compound, case, functional, remark, result
amorphous carbon-doped silicon oxide (SiCOH) with a methyl/Si molar ratio of two thirds (represented by Si₂₇C₁₈O₄₅H₅₄), "reaction Si-O + CH3OH → Si-OCH3 + H-O of one molecule with one Si-O bond, in the product state after cleavage of one typical Si–O bond (length 1.62 Å, Si–O–Si angle 145°, Si center bound to 4 O, departing O to 2 Si)", r2SCAN+rVV10, the glass is a bond-switching model, atoms-in-molecules (AIM) charge on the Si undergoing attack 3.26 e; AIM charge on the departing oxygen atom -1.50 e; Bader effective charge of the O atom originating from the molecule -1.40 e; Bader charge q(H) of the transferred atom 0.67 e
bond-switching model of amorphous SiO₂ at normal density, "reaction Si-O + HF → Si-F + H-O of one molecule with one Si-O bond, one typical site, d(Si–O) = 1.63 Å, ∠Si–O–Si = 130°, attacked Si coordination 4 O, leaving O coordination 2 Si, molecule not yet present", r2SCAN+rVV10, the glass is a bond-switching model, atoms-in-molecules (AIM) charge on the Si undergoing attack 3.27 e; AIM charge on the departing oxygen atom -1.63 e
amorphous hydrogenated silicon carbonitride (a-SiCN:H) containing 39 at.% hydrogen (Si₃₆N₂₂C₂₈H₅₄ model), "reaction Si-H + H2 → Si-H + H2 of one molecule with one Si-H bond, at one 1.46 Å bond picked for a low product, with the attacked Si bonded to 1 H and 3 N, and the leaving H to 1 Si, at the transition state", r2SCAN+rVV10, the glass is a bond-switching model; other bonds change too, atoms-in-molecules (AIM) charge on the Si undergoing attack 2.93 e; AIM charge on the departing hydrogen atom -0.38 e; QTAIM charge of the molecule's attacking H atom -0.44 e; Bader charge q(H) of the transferred atom 0.11 e
fluorosilicate glass (SiOF) with 7 atomic percent fluorine (model composition Si₃₆F₈O₆₈), "reaction Si-F + HF → Si-F + HF of one molecule with one Si-F bond, at one 1.59 Å bond picked as typical, with the attacked Si bonded to 1 F and 3 O, and the leaving F to 1 Si, before the molecule comes", r2SCAN+rVV10, the glass is a bond-switching model, atoms-in-molecules (AIM) charge on the Si undergoing attack 3.28 e; AIM charge on the departing fluorine atom -0.85 e
OSG network (SiCOH) of composition Si₂₂C₂₂O₃₃H₆₆ with as many CH3 groups as silicon atoms, "reaction Si-CH3 + HF → Si-F + CH4 of one molecule with one Si-CH3 bond, at one 1.85 Å bond picked for a low product, with the attacked Si bonded to 3 O and 1 C, and the leaving C to 3 H and 1 Si at angles of 110°, 110° and 113° to the bond, before the molecule comes", r2SCAN+rVV10, the glass is a bond-switching model, atoms-in-molecules (AIM) charge on the Si undergoing attack 3.15 e; AIM charge on the departing carbon atom -0.75 e
amorphous Si₄₀O₄₀N₁₈C₁₀H₁₄ cell representing SiOCN with 11 at.% H, "reaction Si-O + HF → Si-F + H-O of one molecule with one Si-O bond, at one 1.63 Å bond picked as typical, with the attacked Si bonded to 2 O, 1 N and 1 C, and the leaving O to 2 Si at an angle of 126° to the bond, before the molecule comes", r2SCAN+rVV10, the glass is a bond-switching model, atoms-in-molecules (AIM) charge on the Si undergoing attack 3.05 e; AIM charge on the departing oxygen atom -1.64 e
hydrogenated amorphous silicon carbide (SiC:H) with 42% H (modelled as Si40C44H60), "reaction Si-Si + HCl → Si-Cl + H-Si of one molecule with one Si-Si bond, at one 2.4 Å bond picked as typical, with the attacked Si bonded to 1 H, 1 C and 2 Si, and the leaving Si to 3 C and 1 Si at angles of 89°, 111° and 119° to the bond, before the molecule comes", r2SCAN+rVV10, the glass is a bond-switching model, atoms-in-molecules (AIM) charge on the Si undergoing attack 1.09 e; AIM charge on the departing silicon atom 2.21 e
"OH-containing amorphous SiO₂ (OH/Si molar ratio 1/6, cell composition Si₃₆O₇₅H₆)", "reaction Si-OH + HF → Si-F + H2O of one molecule with one Si-OH bond, at one 1.62 Å bond picked for a low transition state, with the attacked Si bonded to 4 O, and the leaving O to 1 H and 1 Si at an angle of 118° to the bond, before the molecule comes", r2SCAN+rVV10, the glass is a bond-switching model, atoms-in-molecules (AIM) charge on the Si undergoing attack 3.25 e; AIM charge on the departing oxygen atom -1.46 e
amorphous hydrogenated silicon carbonitride (a-SiCN:H) containing 21 at.% hydrogen (Si₄₆N₃₂C₂₆H₂₈ model), "reaction Si-N + H2O → Si-OH + H-N of one molecule with one Si-N bond, at one 1.84 Å bond picked for a low transition state, with the attacked Si bonded to 1 N and 3 C, and the leaving N to 3 Si at angles of 84° and 132° to the bond, at the transition state", r2SCAN+rVV10, the glass is a bond-switching model, atoms-in-molecules (AIM) charge on the Si undergoing attack 2.80 e; AIM charge on the departing nitrogen atom -2.15 e; Bader effective charge of the O atom originating from the molecule -1.43 e; Bader charge q(H) of the transferred atom 0.65 e
vitreous Si₂N₂O, "reaction Si-N + HF → Si-F + H-N of one molecule with one Si-N bond, at one 1.73 Å bond picked for a low transition state, with the attacked Si bonded to 3 O and 1 N, and the leaving N to 3 Si at angles of 116° and 123° to the bond, at the transition state", r2SCAN+rVV10, a learned potential made the glass; other bonds change too; the highest of 2 saddles; the attacked bond doesn't fully break, atoms-in-molecules (AIM) charge on the Si undergoing attack 3.22 e; AIM charge on the departing nitrogen atom -2.21 e; Bader effective charge of the F atom originating from the molecule -0.80 e; Bader charge q(H) of the transferred atom 0.62 e
hydrogenated amorphous silicon nitride (SiN:H) with 20% H (modelled as Si44N62H26), "reaction Si-N + NH3 → Si-NH2 + H-N of one molecule with one Si-N bond, at one 1.78 Å bond picked for a low transition state, with the attacked Si bonded to 1 H and 3 N, and the leaving N to 3 Si at angles of 107° and 120° to the bond, before the molecule comes", r2SCAN+rVV10, the glass is a bond-switching model, atoms-in-molecules (AIM) charge on the Si undergoing attack 2.97 e; AIM charge on the departing nitrogen atom -2.31 e
silicon-rich hydrogenated amorphous silicon nitride (SiN:H) with 13% H (modelled as Si52N56H16), "reaction Si-N + HF → Si-F + H-N of one molecule with one Si-N bond, at one 1.71 Å bond picked as typical, with the attacked Si bonded to 1 H and 3 N, and the leaving N to 3 Si at angles of 115° and 118° to the bond, in the product", r2SCAN+rVV10, the glass is a bond-switching model; the attacked bond doesn't fully break, atoms-in-molecules (AIM) charge on the Si undergoing attack 3.02 e; AIM charge on the departing nitrogen atom -2.04 e; Bader effective charge of the F atom originating from the molecule -0.87 e; Bader charge q(H) of the transferred atom 0.46 e